DFT results

According to r2SCAN meta-GGA, Re3Mo4W4Si22 (C2/m) has a calculated density of 8.70 g/cm3, an energy relative to competing phases of 38 meV per atom, an energy of cohesion of 5.80 eV atom⁻¹ and a density of states at the Fermi level of 0.25 per eV per atom.
According to r2SCAN+rVV10, D019 WIr3 (P63/mmc) has a calculated density of 22.04 g/cm3, an energy relative to competing phases of -67 meV per atom, an energy of cohesion of 8.17 eV atom⁻¹ and a density of states at the Fermi level of 0.49 per eV per atom.
At the r2SCAN meta-GGA level, Ac3AsS2 (I4/mmm) shows a calculated density of 7.54 g/cm3, an energy relative to competing phases of 13 meV per atom, an energy of cohesion of 5.36 eV atom⁻¹ and a density of states at the Fermi level of 0.39 per eV per atom.
According to r2SCAN+rVV10, MnTiTa13W13O77 (R3) has a calculated density of 6.32 g/cm3, an energy relative to competing phases of 78 meV per atom and an energy of cohesion of 6.80 eV atom⁻¹.
At the r2SCAN meta-GGA level, YZn (Cmcm) shows a calculated density of 5.46 g/cm3, an energy relative to competing phases of 31 meV per atom, an energy of cohesion of 3.15 eV atom⁻¹ and a density of states at the Fermi level of 0.87 per eV per atom.
According to DFT (PBEsol), CuPdTe (P4/nmm) has a calculated density of 9.61 g/cm3, an energy relative to competing phases of 98 meV per atom and a density of states at the Fermi level of 0.45 per eV per atom.
According to r2SCAN+D4, MoHfTe4 (Pmn2_1) has a calculated density of 7.37 g/cm3 and a density of states at the Fermi level of 0.421 per eV per atom.
At the r2SCAN meta-GGA level, Mo4K5SbO16 (P-1) (treated as non-magnetic) shows a calculated density of 3.68 g/cm3 and an energy of cohesion of 5.05 eV atom⁻¹.
According to r2SCAN+rVV10, ScAg3Sb2S6 (R3) has a calculated density of 4.46 g/cm3, an energy relative to competing phases of 68 meV per atom and an energy of cohesion of 3.73 eV atom⁻¹.
At the r2SCAN+rVV10 level, Y2O5 (P1) shows a calculated density of 4.81 g/cm3 and an energy of cohesion of 5.92 eV atom⁻¹.
According to r2SCAN+rVV10, Sn5Te6 (R-3m) has a calculated density of 6.45 g/cm3, an energy relative to competing phases of -2 meV per atom, an energy of cohesion of 3.21 eV atom⁻¹ and a density of states at the Fermi level of 0.42 per eV per atom.
According to r2SCAN meta-GGA, Ta2SiO7 (C2/c) has a calculated density of 6.89 g/cm3, an energy relative to competing phases of 36 meV per atom and an energy of cohesion of 7.08 eV atom⁻¹.
At the r2SCAN meta-GGA level, ThCdK2S4 (P2/m) shows a calculated density of 4.30 g/cm3, an energy relative to competing phases of 50 meV per atom and an energy of cohesion of 4.21 eV atom⁻¹.
At the r2SCAN+rVV10 level, Bi4As3Se (Pm) shows a calculated density of 8.55 g/cm3, an energy relative to competing phases of 58 meV per atom, an energy of cohesion of 2.83 eV atom⁻¹ and a density of states at the Fermi level of 0.36 per eV per atom.
According to r2SCAN meta-GGA, TaTiP2 (R-3m) has a calculated density of 7.20 g/cm3, an energy relative to competing phases of 406 meV per atom, an energy of cohesion of 5.62 eV atom⁻¹ and a density of states at the Fermi level of 0.59 per eV per atom.
According to r2SCAN meta-GGA, Sn3Mo4Zr8CaB20 (R-3m) has a calculated density of 6.54 g/cm3, an energy relative to competing phases of 65 meV per atom, an energy of cohesion of 6.45 eV atom⁻¹ and a density of states at the Fermi level of 0.21 per eV per atom.
At the r2SCAN+U+rVV10 level, Ti4Ge7MoF32 (Pm) shows a calculated density of 3.59 g/cm3 and an energy relative to competing phases of 55 meV per atom.
According to r2SCAN meta-GGA, SnZnLa6N2 (Fm-3m) has a calculated density of 6.54 g/cm3, an energy relative to competing phases of 5 meV per atom, an energy of cohesion of 4.76 eV atom⁻¹ and a density of states at the Fermi level of 0.41 per eV per atom.
At the r2SCAN meta-GGA level, InHfSc2BaCO (P4/nmm) shows a calculated density of 6.31 g/cm3, an energy relative to competing phases of 125 meV per atom, an energy of cohesion of 5.54 eV atom⁻¹ and a density of states at the Fermi level of 0.39 per eV per atom.
According to r2SCAN+rVV10, MnCd3Ag8Ge4Te8Se8 (C2) has a calculated density of 5.84 g/cm3, an energy relative to competing phases of 42 meV per atom and an energy of cohesion of 3.07 eV atom⁻¹.
In the lab, NaVO3 (β, metamunirite, Pnma) shows a density of 2.877 g/cm³ (synthetic, specific gravity). At the r2SCAN+U level, NaVO3 (R3m) shows a calculated density of 3.73 g/cm3.
Experiment gives Hg2K (α, Hg2K type, orthorhombic, Imma) a density of 7.95 g/cm³. At the r2SCAN meta-GGA level, Hg2K (P6/mmm) shows a calculated density of 7.85 g/cm3, an energy relative to competing phases of 14 meV per atom, an energy of cohesion of 0.88 eV atom⁻¹ and a density of states at the Fermi level of 0.51 per eV per atom.
According to r2SCAN+rVV10, Rh3NiNa2Si4 (Pmm2) has a calculated density of 5.52 g/cm3, an energy relative to competing phases of 150 meV per atom, an energy of cohesion of 4.86 eV atom⁻¹ and a density of states at the Fermi level of 0.52 per eV per atom.
As measured, CrO2 (P42/mnm) has a cohesive energy of 5.16 eV per atom. As measured, CrO2 (tetragonal, P42/mnm) has a density of 4.89 g/cm³ (298 K). According to r2SCAN meta-GGA, CrO2 (Pa-3) has a calculated density of 5.32 g/cm3, an energy relative to competing phases of 167 meV per atom, an energy of cohesion of 5.07 eV atom⁻¹ and a density of states at the Fermi level of 0.15 per eV per atom.